Simulation summary

1. monoclinic PbSn$_2$SiO$_8$ in C2/m: r2SCAN mean distance from the Pb site to its 6 nearest neighbours 2.160 Å